Computed values

DFT-r2SCAN run on TaMo4 (space group I4/mmm) finished: resistivity times mean free path along worst axis = 11.0 ×10⁻¹⁶ Ω m²
r2SCAN with spin–orbit coupling run on RbAlF4 (space group P4/mmm) finished: valence spin splitting = 0.00 meV, valence spin splitting coefficient α = 0.00 eV Å, conduction spin splitting = 0.00 meV, conduction spin splitting coefficient α = 0.00 eV Å